monoclinic HfO2 (P21/c), interstitial Li, charge 0, spin 1/2, about C1 symmetry, nucleus: Li with 5 O at 1.82 to 2.11 Å and 2 Hf at 2.43 to 2.60 Å, part of the defect, 2.43 Å from the atom with the most spin; HSE06 (remark: this charge is never the stable one); smallest-magnitude principal value of the ⁷Li hyperfine tensor: -0.12 MHz; intermediate-magnitude principal component of the ⁷Li HFC tensor: -0.36 MHz; A(⁷Li) principal value (largest in magnitude): 2.16 MHz
InGaZnO4 (P2/m), Li on Zn's site next to Si on Ga's site, Ga and Zn ordered in rows, charge +1, spin 1/2, about C1 symmetry, nucleus: Li with 4 O at 1.92 to 2.11 Å, part of the defect, 2.02 Å from the atom with the most spin; HSE06; smallest-magnitude principal value of the ⁷Li hyperfine tensor: 2.11 MHz; intermediate-magnitude principal component of the ⁷Li HFC tensor: -5.09 MHz; A(⁷Li) principal value (largest in magnitude): -6.06 MHz